First-principles data

(100)-oriented 180° domain boundary in polar orthorhombic HfO2, space group Pca2_1, tetragonal pattern retained, polar layers in registry, -2% biaxial strain perpendicular to the polar axis by r²SCAN+rVV10 (remark: not checked against measurements) => domain wall formation energy (DWE) 324.7 mJ/m², barrier for rigid one-step wall motion, O staying in its cation tetrahedron 84.5 mJ/m², E_crit for rigid DW motion (0 K, O remaining in its cation tetrahedron) 8.5 MV/cm, ΔP across the wall (O staying in its cation tetrahedron) 120.4 μC/cm2, wall-normal expansion 1 pm
the 180° domain wall on (10-10) in wurtzite Al0.954La0.046N, the zigzag inversion boundary IDB*, one random arrangement of 216 sites by LDA on r²SCAN+rVV10 geometries (remark: not checked against measurements) => domain wall formation energy (DWE) 227 mJ/m², average Peierls-type barrier for one-step motion of a flat domain wall 507 mJ/m²
the 180° domain wall on (21-30) in wurtzite Al0.704Sc0.296N, an IDB* with a kink every 2½ cells, whose step moves those kinks, one random arrangement of 216 sites by r²SCAN on r²SCAN+rVV10 geometries (remark: not checked against measurements) => domain wall formation energy (DWE) 224 mJ/m²
the 180° domain wall on (10-10) in wurtzite Al0.583Sc0.417N, the zigzag inversion boundary IDB*, one random arrangement of 216 sites by HSE06 on r²SCAN+rVV10 geometries (remark: not checked against measurements) => domain wall formation energy (DWE) 157 mJ/m², average Peierls-type barrier for one-step motion of a flat domain wall 231 mJ/m²
180° ferroelectric domain wall lying in the (21-30) plane of wurtzite BN, stepped IDB* (a kink each 2½ cells), propagating through movement of those kinks, under -2% c-plane biaxial strain by GGA-PBEsol (remark: not checked against measurements) => domain wall formation energy (DWE) 1016.9 mJ/m², ΔE‡ for a one-step displacement of the whole domain wall, per wall area 650.9 mJ/m², ΔP across the domain wall 441.7 μC/cm2
(010)-oriented 180° domain boundary in polar orthorhombic Hf0.911Si0.089O2, space group Pca2_1, tetragonal distortion pattern reversed across the wall, polar layers aligned, Pbca-like at the wall, single random configuration of 168 sites by PBEsol on r²SCAN+rVV10 geometries (remark: not checked against measurements) => domain wall formation energy (DWE) 18 mJ/m²
the 180° domain wall on (110) in tetragonal PbTiO3, at -2% biaxial strain across the polar axis by r²SCAN+rVV10 (remark: not checked against measurements) => domain wall formation energy (DWE) 269.1 mJ/m², ΔE‡ for a one-step displacement of the whole domain wall, per wall area 326.5 mJ/m², ΔP across the domain wall 228.9 μC/cm2, wall-normal expansion 2 pm, largest Bloch-like polar displacement in the wall 0.000 Å
(010)-oriented 180° domain boundary in polar orthorhombic ZrO2, space group Pca2_1, tetragonal distortion pattern preserved, polar layers aligned, strain perpendicular to the polar axis of 0% along a and +3% along b by HSE06 on r²SCAN+rVV10 geometries (remark: not checked against measurements) => domain wall formation energy (DWE) 240.4 mJ/m², barrier for rigid one-step wall motion, O staying in its cation tetrahedron 5.2 mJ/m²
(100) 180° DW in the tetragonal phase of PbTi0.917Zr0.083O3, single random configuration of 180 sites by r²SCAN+rVV10 (remark: not checked against measurements; the walls aren't all flat) => domain wall formation energy (DWE) 193 mJ/m², average Peierls-type barrier for one-step motion of a flat domain wall 103 mJ/m²
the 180° domain wall on (10-10) in wurtzite Al0.333Sc0.333Ga0.333N, the zigzag inversion boundary IDB*, one random arrangement of 216 sites by PBEsol on r²SCAN+rVV10 geometries (remark: not checked against measurements) => domain wall formation energy (DWE) 183 mJ/m², average Peierls-type barrier for one-step motion of a flat domain wall 322 mJ/m²
180° ferroelectric domain wall lying in the (11-20) plane of wurtzite AgI, armchair inversion domain boundary, +3% biaxial strain perpendicular to the c axis by LDA on r²SCAN+rVV10 geometries (remark: not checked against measurements) => domain wall formation energy (DWE) 30.2 mJ/m², ΔE‡ for a one-step displacement of the whole domain wall, per wall area 43.9 mJ/m²
180° ferroelectric domain wall lying in the (11-20) plane of wurtzite Al0.750Sc0.125B0.125N, armchair domain wall, single random-alloy snapshot (240 sites) by LDA on r²SCAN+rVV10 geometries (remark: not checked against measurements) => domain wall formation energy (DWE) 217 mJ/m², average Peierls-type barrier for one-step motion of a flat domain wall 165 mJ/m²
180° ferroelectric domain wall lying in the (11-20) plane of wurtzite Al0.500Mg0.250Zr0.250N, armchair domain wall, single random-alloy snapshot (240 sites) by PBEsol on r²SCAN+rVV10 geometries (remark: not checked against measurements; the walls aren't all flat) => domain wall formation energy (DWE) 159 mJ/m², average Peierls-type barrier for one-step motion of a flat domain wall 93 mJ/m²
180° ferroelectric domain wall lying in the (10-10) plane of wurtzite Zn0.917Ca0.083O, zigzag inversion domain wall IDB*, one random distribution of the alloying elements, 216 sites in the model by r²SCAN+rVV10 (remark: not checked against measurements) => domain wall formation energy (DWE) 146 mJ/m², average Peierls-type barrier for one-step motion of a flat domain wall 229 mJ/m²
180° ferroelectric domain wall lying in the (10-10) plane of wurtzite Al0.926Ca0.037Si0.037N, zigzag inversion domain wall IDB*, one random distribution of the alloying elements, 216 sites in the model by PBEsol on r²SCAN+rVV10 geometries (remark: not checked against measurements) => domain wall formation energy (DWE) 228 mJ/m², average Peierls-type barrier for one-step motion of a flat domain wall 496 mJ/m²
180° ferroelectric domain wall lying in the (11-20) plane of wurtzite Al0.417In0.583N, armchair domain wall, single random-alloy snapshot (240 sites) by r²SCAN on r²SCAN+rVV10 geometries (remark: not checked against measurements) => domain wall formation energy (DWE) 285 mJ/m², average Peierls-type barrier for one-step motion of a flat domain wall 286 mJ/m²